{"compound": "RhSnTe", "space_group": "P21/c, #14", "system": "(010) in-plane biaxial strain of +1.5%", "method": "r2SCANh", "calculated Eg (direct) [eV]": 0.847}
{"compound": "CrPtPd6", "space_group": "P4/mmm, #123", "method": "PET-OMat-S (machine-learned potential)", "lowest optical-branch frequency at the BZ center (negative for an imaginary mode) [cm^-1]": 79.28}
{"compound": "Mg5ZnS2Te4", "space_group": "P3m1", "method": "DFT (PBEsol)", "bulk modulus [GPa]": 43}
{"compound": "In7N3Sb2As2", "space_group": "P1", "system": "at 1 GPa", "method": "PET-MAD-S 1.6 (machine-learned potential)", "average volume per atom [Å³/atom]": 22.9}
{"compound": "AgAuNiSn", "space_group": "P3m1, #156", "method": "DFT (PBEsol)", "a-axis lattice constant [angstrom]": 3.079, "unit-cell parameter c [angstrom]": 8.279, "crystallographic density Dx [g/cm³]": 11.78, "mean nearest-neighbour (NN) spacing [angstrom]": 2.638}
{"compound": "Pt2FeSi", "space_group": "Fmmm, #69", "method": "DFT (PBEsol)", "average volume per atom [Å³/atom]": 13.4}
{"compound": "CoAl2", "space_group": "Fm-3m, #225", "method": "PET-OMat-S (machine-learned potential)", "aggregate compressional wave velocity VP [km s⁻¹]": 6.528, "transverse acoustic velocity vT in polycrystalline form [km s⁻¹]": 3.274, "ΘD (elastic) [K]": 442.3}
{"compound": "BaCaPb", "space_group": "Pnma, #62", "system": "2 GPa", "method": "DFT (PBEsol)", "average volume per atom [Å³/atom]": 35.3}
{"compound": "FeCo8", "space_group": "I4/mmm, #139", "system": "uniaxial strain ε = -2% along [110]", "method": "EAM (force field)", "average volume per atom [Å³/atom]": 11.2}
{"compound": "B6Sb", "space_group": "R-3m, #166", "method": "DFT (PBEsol)", "total (electronic + ionic) dielectric constant": 9.4}
{"compound": "VS2H", "space_group": "R3m, #160", "method": "optB88-vdW", "hole eff. mass (directional harmonic avg.) [m0]": 2.678}
{"compound": "Li2RaSiSe4", "space_group": "I-42m, #121", "method": "r2SCAN meta-GGA", "calculated band gap [eV]": 2.51}